Relaxed structures from a DFT study of these cases:
- a Si vacancy with added 2 H near the interface of HfSiO4 on Si(001)
- a Si vacancy near the interface of HfSiO4 on Si(001)

They can include metastable forms and reference structures, such as a clean host or a free molecule. Learned potentials proposed many of the starting structures, and made any amorphous part.

A periodic cell (H6Hf19O88Si122, charge +2), relaxed in r2SCAN:
235
Lattice="10.8885 0 0 0 10.8885 0 -1.2979 0.0441 32.6726" pbc="T T T"
O 9.255 1.431 0.146
O 1.219 3.936 0.061
O 3.617 6.822 0.089
Si 0.267 5.226 0.432
Si 4.846 5.772 0.42
Si 5.64 10.243 0.426
Si 8.113 2.506 0.62
Si 7.453 8.649 0.594
Si 10.362 0.349 0.681
Si 2.299 2.88 0.725
Si 2.56 7.928 0.707
Si 9.348 4.183 1.719
Si 6.494 1.234 1.753
Si 6.477 6.874 1.771
Si 3.859 9.528 1.842
Si 3.863 4.146 1.886
Si 9.201 9.564 1.867
Si 1.062 1.414 2.032
Si 1.118 6.723 2.049
Si 5.209 2.684 3.131
Si 7.906 5.489 3.067
Si 10.573 8.17 3.201
Si 2.483 10.884 3.211
Si 7.87 0.022 3.26
Si 10.594 2.847 3.27
Si 5.146 8.147 3.255
Si 2.522 5.423 3.363
Si 6.588 4.081 4.474
Si 9.214 6.807 4.544
Si 1.102 9.516 4.545
Si 3.831 1.377 4.555
Si 9.248 1.415 4.577
Si 6.523 9.521 4.6
Si 1.104 4.09 4.665
Si 3.852 6.817 4.671
Si 5.168 0.017 5.935
Si 10.635 0.022 5.892
Si 7.901 2.764 5.928
Si 5.241 5.418 5.919
Si 10.594 5.478 5.938
Si 7.886 8.157 5.943
Si 2.466 2.698 5.96
Si 2.45 8.188 5.952
Si 9.279 9.538 7.25
Si 1.098 1.341 7.309
Si 6.553 1.377 7.268
Si 3.851 4.074 7.273
Si 9.268 4.095 7.311
Si 1.095 6.814 7.279
Si 6.559 6.782 7.321
Si 3.817 9.545 7.31
Si 5.206 2.726 8.639
Si 2.469 5.442 8.61
Si -0.254 8.179 8.617
Si 7.916 10.893 8.61
Si -0.259 2.721 8.666
Si 7.912 5.439 8.697
Si 5.176 8.167 8.658
Si 2.457 10.888 8.691
Si 9.243 1.349 10.004
Si 3.839 1.391 10
Si 1.138 4.088 9.994
Si 6.534 4.066 10.043
Si 3.808 6.792 9.998
Si 9.31 6.824 9.988
Si 1.078 9.517 10.018
Si 6.58 9.525 9.988
Si -0.228 5.458 11.338
Si 7.959 8.179 11.348
Si 5.241 0.022 11.361
Si 7.874 2.675 11.4
Si 2.53 2.77 11.378
Si 5.156 5.448 11.382
Si 2.418 8.094 11.397
Si -0.29 10.873 11.367
Si 3.654 9.703 12.517
Si 1.142 1.356 12.604
Si 9.288 4.076 12.634
Si 6.617 6.771 12.643
Si 6.493 1.367 12.847
Si 3.844 4.124 12.825
Si 1.067 6.763 12.813
Si 9.264 9.527 12.778
H 5.882 7.723 13.541
Si -0.215 2.714 13.937
Si 7.91 5.369 14.027
Si 2.454 0.032 14.067
Si -0.3 8.149 14.144
Si 5.167 2.765 14.24
Si 2.44 5.431 14.206
Si 7.849 10.834 14.169
H 4.183 7.89 14.551
Si 9.287 1.448 15.292
Si 1.04 4.007 15.433
Si 9.112 6.813 15.412
Si 1.124 9.549 15.401
Si 3.694 1.405 15.513
Si 6.608 4.117 15.573
Si 3.715 6.885 15.57
Si 6.832 9.759 15.995
Si -0.17 0.174 16.596
Si -0.487 5.309 16.607
Si 5.607 5.983 16.606
Si 8.344 2.981 16.82
Si 1.996 2.421 16.911
Si 7.378 7.577 16.873
Si 2.692 8.56 16.875
Si 4.905 10.836 16.865
O 0.889 1.235 17.31
O 9.368 4.202 17.253
O 3.887 9.63 17.438
H 9.954 10.311 17.621
O 0.334 6.212 17.667
H 5.22 5.677 18.008
O 8.198 2.027 18.094
O 5.293 0.872 18.154
O 2.004 8.329 18.329
O 2.336 2.944 18.393
O 7.632 7.487 18.479
Hf 0.551 7.184 19.343
O 3.104 0.634 19.654
Si 4.733 1.014 19.661
O 9.872 8.579 19.778
O -0.328 0.444 19.857
Hf 8.817 1.713 19.985
O 9.795 5.888 20.004
O 4.133 7.757 20.049
Hf 3.144 9.437 20.04
Hf 1.494 2.115 20.062
O -0.14 3.265 20.159
O 4.329 5.061 20.249
O 7.476 0.385 20.307
O 5.048 2.458 20.275
O 1.944 6.262 20.294
O 8.298 3.639 20.43
Hf 8.21 7.282 20.387
O 1.218 9.172 20.457
O 5.163 10.548 20.508
Si -0.275 9.84 20.553
Si 9.683 4.393 20.725
Si 3.514 6.393 20.718
Si 4.223 3.652 21.042
O 2.675 3.215 21.128
O 7.561 8.983 21.273
Si 6.594 10.362 21.463
O 7.024 6.222 21.663
O 1.367 0.957 21.925
O 9.302 1.674 22.112
O 3.147 9.781 22.12
O -0.696 9.929 22.105
O 9.921 4.734 22.299
O 3.606 6.616 22.294
O 9.277 7.363 22.334
O 4.88 3.914 22.528
O 5.713 9.243 22.626
O 6.894 0.571 22.667
Si 2.646 0.324 22.778
O 3.818 1.379 22.933
Si 7.996 1.673 23.138
Si 9.648 6.044 23.225
Hf 7.334 8.008 23.215
Hf -0.211 0.402 23.358
O 7.313 3.114 23.382
Hf 6.542 5.041 23.356
Hf 4.129 8.184 23.378
O 5.725 6.965 23.927
O 2.074 8.002 24.046
O 8.237 5.927 24.062
O 1.827 0.043 24.156
Hf 4.566 2.696 24.229
O 0.038 6.195 24.172
O 8.886 1.006 24.366
O 7.821 9.155 24.667
Si 1.331 6.821 24.893
O 5.657 1.301 25.03
O -0.255 10.021 24.978
O 5.614 4.392 25.181
O 2.433 5.666 25.213
O 3.961 9.23 25.189
O 2.999 3.115 25.348
Hf 1.729 9.428 25.759
Hf 8.84 10.325 25.821
Si 2.514 4.396 26.216
O 0.947 7.671 26.218
Si 5.895 1.102 26.596
Si 4.526 9.275 26.711
O 7.435 0.692 26.93
O 1.052 4.286 26.934
O -1.065 1.176 26.956
O 5.648 8.166 27.078
O 5.059 10.732 27.112
Hf 5.704 4.431 27.227
O 5.609 2.503 27.312
O 1.179 10.601 27.266
O 8.958 9.17 27.417
O 3.573 4.619 27.456
O 3.154 9.099 27.54
O 7.619 4.725 27.742
Si 0.194 0.779 27.832
O 1.13 2.018 28.39
Si 5.791 7.654 28.637
Hf 8.392 1.11 28.69
O 5.179 6.147 28.654
Hf 0.591 4.095 28.779
O 9.56 3.217 28.893
Si 8.454 8.899 28.919
Si 8.64 4.611 28.991
O 7.372 7.683 29.024
O 3.543 0.849 29.057
O -0.928 5.623 29.059
O -0.607 0.327 29.204
O 5.245 3.813 29.55
O 7.828 10.278 29.48
Si 2.312 1.698 29.567
O 1.615 5.719 29.64
O 4.892 8.57 29.601
Hf 3.67 5.048 29.689
Hf 3.335 9.782 29.652
O 7.166 2.082 29.807
O -1.096 8.521 29.826
O 2.401 3.309 29.894
O 1.603 8.764 29.922
O 7.719 4.566 30.338
Si 6.543 3.415 30.433
Hf 0.173 7.022 30.369
O 1.583 0.659 30.594
Hf 0.194 10.1 30.726
O 3.988 5.385 31.585
O 3.845 10.267 31.563
O -0.944 6.105 31.716
H 6.589 8.289 31.903
O 6.113 3.209 31.975
O 0.408 8.423 32.058
O -1.025 10.788 32.056
H 1.702 2.213 32.312

A periodic cell (H6Hf19O88Si122, charge +2), relaxed in r2SCAN:
235
Lattice="10.8885 0 0 0 10.8885 0 -1.2979 0.0441 32.6726" pbc="T T T"
O 9.251 1.434 0.14
O 1.219 3.94 0.055
O 3.613 6.825 0.083
Si 0.265 5.228 0.433
Si 4.844 5.777 0.42
Si 5.639 10.251 0.425
Si 8.11 2.51 0.618
Si 7.448 8.655 0.596
Si 10.359 0.355 0.678
Si 2.296 2.884 0.724
Si 2.561 7.933 0.708
Si 9.344 4.188 1.712
Si 6.492 1.239 1.75
Si 6.471 6.881 1.773
Si 3.857 9.537 1.837
Si 3.86 4.152 1.883
Si 9.2 9.57 1.864
Si 1.056 1.421 2.029
Si 1.118 6.727 2.045
Si 5.204 2.687 3.129
Si 7.906 5.495 3.063
Si 10.573 8.175 3.199
Si 2.482 10.89 3.207
Si 7.868 0.026 3.259
Si 10.592 2.852 3.268
Si 5.143 8.158 3.254
Si 2.523 5.428 3.363
Si 6.576 4.094 4.466
Si 9.204 6.823 4.541
Si 1.093 9.531 4.542
Si 3.818 1.39 4.552
Si 9.236 1.43 4.574
Si 6.512 9.538 4.601
Si 1.091 4.107 4.662
Si 3.835 6.838 4.667
Si 5.154 0.027 5.936
Si 10.628 0.037 5.889
Si 7.888 2.773 5.925
Si 5.234 5.437 5.907
Si 10.588 5.494 5.938
Si 7.88 8.172 5.941
Si 2.454 2.71 5.957
Si 2.436 8.203 5.959
Si 9.265 9.562 7.248
Si 1.08 1.361 7.309
Si 6.53 1.401 7.268
Si 3.827 4.114 7.253
Si 9.249 4.116 7.304
Si 1.063 6.843 7.292
Si 6.539 6.806 7.313
Si 3.793 9.568 7.315
Si 7.899 0.025 8.608
Si 5.171 2.765 8.618
Si 2.45 5.467 8.611
Si -0.276 8.217 8.641
Si 2.438 0.017 8.695
Si -0.278 2.741 8.664
Si 7.899 5.46 8.694
Si 5.163 8.179 8.657
Si 3.818 1.437 9.973
Si 9.227 1.368 10.002
Si 1.112 4.115 9.992
Si 6.53 4.077 10.027
Si 3.778 6.826 10.001
Si 9.279 6.838 10.006
Si 1.079 9.523 10.043
Si 6.541 9.565 9.981
Si 5.195 0.089 11.307
Si 7.859 2.694 11.407
Si 2.493 2.78 11.369
Si 5.098 5.439 11.38
Si -0.231 5.492 11.359
Si 2.441 8.151 11.422
Si 7.907 8.226 11.379
Si -0.309 10.887 11.36
Si 6.705 6.617 12.535
Si 1.104 1.375 12.609
Si 9.268 4.107 12.628
Si 3.828 9.639 12.61
Si 6.476 1.364 12.821
Si 3.817 4.1 12.835
Si 1.097 6.784 12.822
Si 9.259 9.542 12.791
H 4.827 8.942 13.487
Si -0.25 2.722 13.937
Si 2.448 0.043 14.004
Si 7.89 5.377 14.094
Si -0.291 8.153 14.148
Si 5.159 2.737 14.24
Si 2.438 5.417 14.232
Si 7.829 10.823 14.168
H 4.442 7.602 14.628
Si 9.294 1.407 15.287
Si 1.041 3.975 15.423
Si 9.141 6.814 15.438
Si 1.175 9.538 15.378
Si 3.69 1.362 15.496
Si 6.61 4.044 15.589
Si 3.775 6.76 15.659
Si 6.805 9.692 15.959
Si -0.141 0.134 16.581
Si -0.472 5.278 16.618
Si 5.638 5.85 16.728
Si 8.367 2.932 16.816
Si 2.005 2.389 16.912
Si 7.353 7.52 16.887
Si 2.737 8.532 16.863
Si 4.931 10.816 16.871
O 9.36 4.184 17.24
O 0.889 1.216 17.305
O 3.907 9.616 17.453
H 9.975 10.277 17.605
O 0.353 6.171 17.679
O 5.3 0.875 18.148
O 8.212 2.001 18.102
H 5.348 5.513 18.142
O 2.024 8.293 18.304
O 2.337 2.93 18.387
O 7.617 7.508 18.492
Hf 0.564 7.179 19.338
O 3.114 0.631 19.651
Si 4.741 1.011 19.658
O 9.885 8.57 19.777
O -0.32 0.44 19.853
Hf 8.825 1.705 19.993
O 9.799 5.886 20.001
Hf 3.164 9.431 20.031
Hf 1.498 2.107 20.066
O 4.141 7.744 20.052
O -0.131 3.264 20.16
O 7.482 0.38 20.312
O 5.056 2.454 20.275
O 4.329 5.053 20.257
O 1.946 6.262 20.308
O 8.306 3.633 20.427
Hf 8.217 7.282 20.394
O 1.233 9.175 20.425
Si -0.262 9.835 20.544
O 5.171 10.543 20.503
Si 9.688 4.39 20.723
Si 3.517 6.386 20.727
Si 4.229 3.644 21.047
O 2.681 3.206 21.13
O 7.573 8.983 21.282
Si 6.601 10.359 21.468
O 7.03 6.219 21.665
O 1.374 0.951 21.922
O 9.311 1.665 22.114
O 3.152 9.774 22.111
O -0.673 9.918 22.098
O 9.925 4.731 22.297
O 3.615 6.609 22.302
O 9.284 7.36 22.338
O 4.887 3.906 22.532
O 5.718 9.241 22.626
O 6.899 0.571 22.669
Si 2.653 0.317 22.774
O 3.824 1.373 22.933
Si 8.005 1.669 23.141
Si 9.654 6.04 23.226
Hf 7.341 8.004 23.221
Hf -0.203 0.392 23.358
O 7.33 3.115 23.381
Hf 6.549 5.035 23.362
Hf 4.136 8.181 23.381
O 5.732 6.963 23.93
O 2.082 7.999 24.046
O 8.244 5.925 24.065
O 1.833 0.035 24.151
Hf 4.563 2.692 24.233
O 0.047 6.189 24.169
O 8.895 1 24.367
O 7.825 9.155 24.668
Si 1.338 6.817 24.892
O 5.663 1.302 25.03
O -0.25 10.015 24.978
O 5.617 4.387 25.18
O 2.44 5.663 25.213
O 3.968 9.23 25.188
O 2.997 3.11 25.351
Hf 1.736 9.425 25.761
Hf 8.846 10.323 25.825
Si 2.515 4.394 26.219
O 0.951 7.668 26.216
Si 5.9 1.102 26.596
Si 4.53 9.276 26.711
O 7.438 0.687 26.93
O 1.052 4.289 26.935
O -1.063 1.175 26.955
O 5.654 8.171 27.079
O 5.056 10.736 27.11
Hf 5.706 4.432 27.232
O 5.616 2.503 27.311
O 1.183 10.607 27.259
O 8.962 9.166 27.418
O 3.576 4.617 27.457
O 3.155 9.098 27.536
O 7.62 4.727 27.744
Si 0.197 0.781 27.831
O 1.131 2.021 28.39
Si 5.794 7.657 28.638
Hf 8.396 1.111 28.691
O 5.178 6.151 28.652
Hf 0.592 4.098 28.781
O 9.562 3.218 28.893
Si 8.458 8.898 28.921
Si 8.642 4.612 28.992
O 7.374 7.683 29.026
O 3.542 0.852 29.056
O -0.926 5.623 29.061
O -0.603 0.325 29.201
O 5.247 3.817 29.544
O 7.831 10.278 29.478
Si 2.313 1.702 29.569
O 1.617 5.722 29.64
O 4.895 8.574 29.599
Hf 3.67 5.051 29.691
Hf 3.338 9.786 29.654
O 7.166 2.084 29.803
O -1.093 8.522 29.827
O 2.402 3.313 29.895
O 1.607 8.77 29.922
O 7.72 4.565 30.338
Si 6.543 3.416 30.431
Hf 0.175 7.025 30.374
O 1.583 0.665 30.597
Hf 0.195 10.104 30.728
O 3.989 5.389 31.585
O 3.847 10.274 31.56
O -0.946 6.11 31.717
H 6.582 8.293 31.904
O 6.108 3.21 31.97
O 0.408 8.428 32.058
O -1.029 10.793 32.052
H 1.704 2.215 32.315

A periodic cell (H6Hf19O88Si122, charge +3, net moment 1 μB), relaxed in r2SCAN:
235
Lattice="10.8885 0 0 0 10.8885 0 -1.2979 0.0441 32.6726" pbc="T T T"
O 1.214 3.926 0.074
O 3.616 6.817 0.11
O 9.254 1.427 0.161
Si 0.27 5.224 0.418
Si 4.845 5.763 0.41
Si 5.633 10.234 0.42
Si 8.114 2.508 0.616
Si 7.448 8.64 0.59
Si 10.363 0.342 0.681
Si 2.295 2.864 0.72
Si 2.552 7.925 0.7
Si 6.491 1.23 1.749
Si 9.352 4.183 1.732
Si 6.474 6.864 1.77
Si 3.852 9.521 1.848
Si 3.861 4.134 1.881
Si 9.195 9.555 1.866
Si 1.059 1.409 2.042
Si 1.111 6.719 2.054
Si 5.206 2.673 3.13
Si 7.9 5.484 3.071
Si 10.567 8.166 3.204
Si 2.478 10.872 3.217
Si 7.868 0.02 3.256
Si 10.593 2.84 3.276
Si 5.136 8.133 3.254
Si 2.514 5.404 3.356
Si 6.579 4.072 4.474
Si 9.208 6.801 4.548
Si 3.824 1.371 4.555
Si 9.236 1.409 4.58
Si 1.091 9.512 4.552
Si 6.516 9.513 4.589
Si 1.099 4.086 4.673
Si 3.836 6.81 4.668
Si 10.622 0.015 5.901
Si 7.888 2.754 5.935
Si 5.23 5.406 5.918
Si 10.59 5.475 5.944
Si 7.876 8.153 5.942
Si 5.158 10.89 5.933
Si 2.462 2.691 5.966
Si 2.437 8.179 5.96
Si 1.089 1.335 7.307
Si 6.533 1.362 7.266
Si 3.842 4.073 7.273
Si 9.255 4.093 7.305
Si 1.075 6.819 7.29
Si 6.543 6.781 7.312
Si 3.805 9.538 7.31
Si 9.259 9.531 7.253
Si 5.183 2.709 8.643
Si 2.467 5.452 8.617
Si -0.277 8.182 8.639
Si 7.888 10.874 8.624
Si -0.27 2.717 8.662
Si 7.904 5.435 8.694
Si 5.167 8.157 8.667
Si 2.445 10.883 8.696
Si 9.227 1.342 9.985
Si 3.838 1.366 10.01
Si 1.129 4.092 9.976
Si 6.526 4.051 10.019
Si 3.795 6.801 10.015
Si 9.271 6.829 10.005
Si 1.077 9.502 10.024
Si 6.545 9.518 10.01
Si -0.226 5.461 11.336
Si 7.867 2.664 11.395
Si 2.503 2.767 11.369
Si 5.158 5.42 11.367
Si 2.43 8.146 11.412
Si 7.91 8.16 11.394
Si -0.314 10.869 11.356
Si 5.191 10.891 11.387
Si 1.093 1.376 12.587
Si 9.291 4.07 12.607
Si 6.595 6.699 12.682
Si 3.753 9.599 12.699
Si 6.492 1.338 12.819
Si 3.85 4.101 12.801
Si 1.08 6.785 12.784
Si 9.238 9.528 12.769
H 5.817 7.474 13.682
H 4.49 8.842 13.758
Si -0.215 2.744 13.932
Si 2.4 0.087 14.009
Si 7.935 5.322 14.023
Si -0.3 8.152 14.137
Si 5.17 2.734 14.232
Si 2.487 5.471 14.183
Si 7.854 10.84 14.185
Si 9.315 1.424 15.252
Si 1.081 4.028 15.389
Si 9.108 6.807 15.381
Si 1.15 9.549 15.36
Si 3.684 1.386 15.482
Si 6.634 4.06 15.545
Si 3.665 6.681 15.807
Si 6.775 9.695 15.951
Si -0.155 0.156 16.583
Si -0.466 5.314 16.601
Si 5.663 5.88 16.677
Si 8.388 2.942 16.808
Si 2.006 2.425 16.913
Si 7.362 7.559 16.875
Si 2.705 8.569 16.867
Si 4.919 10.823 16.861
O 9.401 4.184 17.201
O 0.894 1.242 17.261
O 3.881 9.638 17.438
H 9.971 10.317 17.623
O 0.336 6.224 17.653
O 5.285 0.882 18.139
O 8.238 2.015 18.092
H 5.379 5.555 18.101
O 1.976 8.362 18.304
O 2.326 2.951 18.39
O 7.642 7.499 18.472
Hf 0.552 7.204 19.34
O 3.103 0.649 19.649
Si 4.734 1.027 19.651
O 9.876 8.595 19.778
O -0.314 0.455 19.858
Hf 8.827 1.719 19.999
O 9.801 5.901 19.993
O 4.129 7.769 20.003
Hf 3.149 9.455 20.048
Hf 1.499 2.13 20.087
O -0.132 3.28 20.162
O 4.337 5.076 20.235
O 7.476 0.4 20.309
O 5.05 2.473 20.261
O 1.95 6.274 20.268
O 8.305 3.649 20.417
Hf 8.215 7.297 20.389
O 1.222 9.171 20.459
O 5.163 10.563 20.502
Si -0.267 9.85 20.556
Si 9.686 4.407 20.72
Si 3.52 6.411 20.691
Si 4.235 3.67 21.034
O 2.685 3.237 21.132
O 7.562 8.996 21.27
Si 6.594 10.374 21.463
O 7.03 6.234 21.657
O 1.373 0.972 21.931
O 9.305 1.685 22.116
O 3.149 9.793 22.12
O -0.688 9.942 22.107
O 9.919 4.748 22.293
O 3.611 6.649 22.265
O 9.283 7.377 22.328
O 4.892 3.931 22.519
O 5.711 9.253 22.622
O 6.896 0.58 22.669
Si 2.652 0.336 22.784
O 3.826 1.388 22.928
Si 7.997 1.68 23.142
Si 9.652 6.059 23.221
Hf 7.336 8.019 23.212
Hf -0.207 0.413 23.365
O 7.315 3.123 23.382
Hf 6.552 5.052 23.352
Hf 4.133 8.192 23.381
O 5.726 6.972 23.921
O 2.079 8.01 24.045
O 8.242 5.945 24.058
O 1.831 0.054 24.16
Hf 4.577 2.707 24.218
O 0.044 6.203 24.167
O 8.889 1.011 24.369
O 7.819 9.163 24.665
Si 1.337 6.826 24.891
O 5.666 1.317 25.028
O -0.251 10.028 24.981
O 5.62 4.404 25.176
O 2.441 5.672 25.21
O 3.959 9.241 25.192
O 3.012 3.121 25.341
Hf 1.727 9.434 25.758
Hf 8.839 10.328 25.821
Si 2.52 4.399 26.208
O 0.953 7.674 26.218
Si 5.898 1.114 26.593
Si 4.529 9.29 26.71
O 7.433 0.688 26.93
O 1.057 4.286 26.924
O -1.066 1.179 26.956
O 5.655 8.188 27.083
O 5.046 10.754 27.106
Hf 5.711 4.443 27.216
O 5.629 2.516 27.316
O 1.173 10.591 27.281
O 8.956 9.173 27.418
O 3.577 4.619 27.455
O 3.16 9.104 27.546
O 7.622 4.741 27.74
Si 0.191 0.78 27.832
O 1.132 2.018 28.384
O 5.178 6.155 28.646
Si 5.789 7.663 28.638
Hf 8.388 1.116 28.686
Hf 0.594 4.096 28.767
O 9.562 3.228 28.887
Si 8.449 8.905 28.918
Si 8.643 4.622 28.986
O 7.368 7.689 29.032
O 3.547 0.849 29.063
O -0.923 5.634 29.055
O -0.613 0.339 29.208
O 7.826 10.285 29.482
Si 2.313 1.7 29.563
O 5.249 3.82 29.556
O 1.618 5.723 29.63
O 4.888 8.572 29.609
Hf 3.328 9.779 29.637
Hf 3.673 5.049 29.672
O 7.175 2.088 29.822
O -1.1 8.527 29.826
O 2.4 3.311 29.891
O 1.592 8.759 29.916
O 7.726 4.576 30.337
Hf 0.176 7.026 30.343
Si 6.551 3.426 30.432
O 1.581 0.658 30.589
Hf 0.19 10.102 30.714
O 3.984 5.386 31.579
O 3.829 10.256 31.566
O -0.932 6.106 31.714
H 6.583 8.278 31.899
O 6.123 3.225 31.98
O 0.409 8.422 32.056
O -1.019 10.783 32.064
H 1.687 2.194 32.302

A periodic cell (H6Hf19O88Si122, charge +4), relaxed in r2SCAN:
235
Lattice="10.8885 0 0 0 10.8885 0 -1.2979 0.0441 32.6726" pbc="T T T"
O 1.192 3.941 0.089
O 3.606 6.835 0.126
O 9.239 1.444 0.18
Si 0.255 5.245 0.415
Si 4.833 5.776 0.41
Si 5.618 10.246 0.427
Si 8.097 2.527 0.619
Si 7.436 8.652 0.593
Si 10.351 0.359 0.687
Si 2.279 2.879 0.722
Si 2.536 7.94 0.702
Si 9.337 4.206 1.743
Si 6.474 1.249 1.758
Si 6.459 6.88 1.778
Si 3.846 4.149 1.885
Si 3.835 9.537 1.862
Si 9.178 9.569 1.874
Si 1.047 1.428 2.055
Si 1.093 6.737 2.064
Si 5.19 2.693 3.133
Si 7.878 5.501 3.081
Si 10.549 8.183 3.208
Si 2.456 10.887 3.226
Si 7.852 0.041 3.259
Si 10.571 2.861 3.281
Si 5.116 8.149 3.262
Si 2.495 5.42 3.357
Si 6.573 4.077 4.484
Si 3.824 1.375 4.558
Si 9.234 1.411 4.587
Si 9.204 6.805 4.554
Si 1.084 9.514 4.561
Si 6.519 9.514 4.593
Si 1.098 4.086 4.679
Si 3.833 6.811 4.677
Si 5.15 0.007 5.929
Si 10.614 0.02 5.906
Si 7.881 2.76 5.936
Si 5.223 5.414 5.924
Si 10.579 5.478 5.945
Si 7.872 8.162 5.949
Si 2.454 2.694 5.969
Si 2.424 8.181 5.961
Si 1.1 1.322 7.311
Si 6.546 1.344 7.262
Si 3.849 4.062 7.277
Si 9.265 4.079 7.306
Si 1.082 6.805 7.294
Si 6.554 6.772 7.317
Si 3.816 9.523 7.304
Si 9.275 9.522 7.263
Si 5.189 2.696 8.63
Si 2.466 5.441 8.614
Si -0.271 8.174 8.646
Si 7.892 10.868 8.622
Si -0.264 2.708 8.657
Si 7.91 5.428 8.687
Si 5.171 8.152 8.661
Si 2.454 10.87 8.689
Si 3.858 1.343 10.002
Si 9.248 1.321 9.983
Si 6.547 4.022 10.005
Si 1.141 4.072 9.975
Si 3.813 6.778 10.009
Si 9.283 6.809 10.009
Si 1.109 9.479 10.03
Si 6.561 9.499 10.008
Si 2.514 2.739 11.348
Si -0.221 5.441 11.325
Si 5.171 5.391 11.337
Si -0.295 10.851 11.34
Si 7.888 2.656 11.383
Si 2.466 8.123 11.416
Si 7.908 8.141 11.39
Si 5.213 10.876 11.378
Si 1.109 1.355 12.579
Si 9.305 4.056 12.614
Si 6.596 6.66 12.675
Si 3.783 9.59 12.71
Si 6.506 1.341 12.808
Si 3.875 4.061 12.775
Si 1.078 6.773 12.771
Si 9.263 9.503 12.753
H 5.766 7.41 13.655
H 4.555 8.889 13.794
Si -0.196 2.724 13.907
Si 2.417 0.072 13.991
Si 7.941 5.31 14.018
Si 2.483 5.426 14.124
Si -0.294 8.133 14.125
Si 7.883 10.83 14.143
Si 5.188 2.724 14.226
Si 9.329 1.428 15.272
Si 1.151 9.543 15.338
Si 1.081 3.998 15.416
Si 9.131 6.776 15.389
Si 3.697 1.375 15.467
Si 6.654 4.042 15.555
Si 3.609 6.6 15.804
Si 6.853 9.763 15.97
Si -0.142 0.138 16.578
Si -0.448 5.302 16.61
Si 5.665 5.891 16.621
Si 8.396 2.941 16.822
Si 4.937 10.837 16.842
Si 2.028 2.391 16.915
Si 7.388 7.572 16.852
Si 2.688 8.583 16.852
O 9.417 4.174 17.224
O 0.913 1.211 17.265
O 3.95 9.577 17.3
O 0.39 6.208 17.642
H 9.97 10.288 17.604
O 5.28 0.858 18.144
O 8.237 1.993 18.089
H 5.304 5.68 18.053
O 1.984 8.372 18.287
O 2.346 2.923 18.39
O 7.628 7.505 18.449
Hf 0.561 7.203 19.333
O 3.101 0.612 19.639
Si 4.728 1.013 19.656
O 9.875 8.591 19.764
O -0.314 0.445 19.857
Hf 8.827 1.71 20.005
O 9.805 5.898 19.967
O 4.133 7.769 19.97
Hf 1.499 2.116 20.09
O -0.125 3.271 20.147
O 4.34 5.072 20.227
Hf 3.159 9.452 20.153
O 7.468 0.395 20.31
O 5.039 2.463 20.254
O 1.96 6.277 20.26
O 8.312 3.645 20.402
Hf 8.214 7.291 20.384
O 1.218 9.154 20.466
O 5.157 10.559 20.523
Si -0.271 9.84 20.557
Si 9.695 4.404 20.701
Si 3.532 6.415 20.679
Si 4.233 3.667 21.032
O 2.684 3.232 21.126
O 7.561 8.99 21.266
Si 6.597 10.368 21.472
O 7.032 6.23 21.644
O 1.376 0.962 21.935
O 9.303 1.678 22.114
O -0.691 9.937 22.107
O 3.624 6.68 22.248
O 3.148 9.798 22.173
O 9.933 4.749 22.272
O 9.289 7.37 22.305
O 4.893 3.933 22.514
O 5.713 9.24 22.628
O 6.897 0.571 22.676
Si 2.647 0.354 22.818
O 3.826 1.4 22.931
Si 7.998 1.675 23.145
Si 9.665 6.056 23.204
Hf 7.348 8.01 23.212
Hf 6.561 5.042 23.35
Hf -0.213 0.405 23.374
O 7.32 3.12 23.378
Hf 4.152 8.18 23.42
O 5.74 6.961 23.932
O 8.253 5.945 24.04
O 2.09 8.014 24.058
O 1.821 0.078 24.187
Hf 4.573 2.719 24.227
O 0.052 6.211 24.151
O 8.89 1.01 24.371
O 7.827 9.16 24.658
Si 1.338 6.829 24.893
O 5.657 1.324 25.033
O -0.256 10.021 24.985
O 5.624 4.407 25.172
O 2.443 5.675 25.209
O 3.958 9.258 25.208
O 3.008 3.124 25.348
Hf 1.721 9.435 25.775
Hf 8.835 10.326 25.829
Si 2.515 4.404 26.212
O 0.948 7.673 26.221
Si 5.894 1.125 26.597
Si 4.524 9.31 26.727
O 7.426 0.687 26.928
O 1.051 4.297 26.924
O 9.813 1.181 26.956
O 5.652 8.21 27.098
O 5.032 10.776 27.122
Hf 5.709 4.457 27.217
O 5.642 2.53 27.32
O 1.155 10.585 27.299
O 8.943 9.171 27.423
O 3.573 4.625 27.458
O 3.152 9.114 27.558
O 7.615 4.764 27.744
Si 0.18 0.788 27.838
O 1.124 2.026 28.383
O 5.166 6.168 28.648
Hf 8.375 1.13 28.686
Si 5.779 7.676 28.651
Hf 0.586 4.107 28.766
O 9.553 3.245 28.883
Si 8.435 8.916 28.925
Si 8.636 4.64 28.988
O 3.537 0.858 29.076
O -0.93 5.65 29.059
O 7.356 7.699 29.05
O -0.628 0.359 29.216
O 7.814 10.299 29.482
Si 2.302 1.711 29.566
O 5.243 3.833 29.559
O 1.611 5.735 29.63
O 4.874 8.581 29.623
Hf 3.314 9.788 29.642
Hf 3.664 5.06 29.669
O 7.171 2.099 29.837
O -1.112 8.544 29.833
O 2.389 3.322 29.893
O 1.575 8.769 29.923
O 7.721 4.59 30.341
Hf 0.168 7.042 30.335
Si 6.545 3.441 30.434
O 1.567 0.671 30.594
Hf 0.174 10.117 30.716
O 3.972 5.402 31.582
O 3.809 10.264 31.58
O -0.94 6.127 31.717
H 6.573 8.29 31.903
O 6.115 3.247 31.986
O 0.396 8.438 32.063
O -1.027 10.802 32.077
H 1.662 2.209 32.3
